DFT results

We ran LDA on TiSSe (P3m1) and found that its electronic DOS in a window of about ±0.2 eV centered on the Fermi energy is 0.273 states/eV per atom and its mean magnitude of the group velocity on the Fermi surface is 3.702 10⁵ m/s.

We ran MACE-MPA-0 (machine-learned potential) on CoNiCu (C2) and found that its minimum optical phonon frequency ω_min at the Γ point (imaginary modes negative) is 112.4 cm^-1.

When Mg2AsTe2 (P63/mmc) is calculated with PBE+D3(BJ), the enthalpy of formation is -0.3 eV per atom.

We ran r2SCAN on NaPt4Sb2 (R-3m) (remark: doubtful) and found that its electronic DOS in a window of about ±0.2 eV centered on the Fermi energy is 0.503 states/eV per atom.

We ran PBE on Si2GeSn (Cm) (uniaxially strained by -1.2% along [100]) and found that its cell volume per atom is 25 Å^3/atom.

When InAgO (C2/m) is calculated with PBE, the enthalpy of formation is -0.3 eV per atom.

When PbGeSiO6 (P2) is calculated with HSE06@PBE, the calculated band gap is 3.3 eV.

We ran MACE-MPA-0 (machine-learned potential) on FeCo2Ni3 (P2/m) and found that its enthalpy of formation is 0.0 eV per atom.

When In2GaAlO6 (P-6m2) is calculated with HSE06, the calculated smallest direct gap is 3.535 eV.

We ran r2SCAN on GeSi3C3Sn (Pm) (uniaxially strained by +1.5% along [001]) and found that its unit cell dimension a is 5.917 Å, its b-axis lattice constant is 3.351 Å, its lattice parameter c is 11.41 Å, its calculated density is 4.574 g/cm3, its average nearest-neighbour interatomic distance is 1.987 Å and its distance from silicon to the closest atom in its first coordination shell is 1.864 Å.

We ran LDA on CoNi3Si8 (C2/m) (+2% isotropic strain within the (100) plane) and found that its electronic DOS in a window of about ±0.4 eV centered on the Fermi energy is 0.223 states/eV per atom.

When In2GaAlS6 (P-6m2) is calculated with rSCAN (remark: doubtful: it includes the strain energy of another functional's geometry), the enthalpy of formation is -0.8 eV per atom.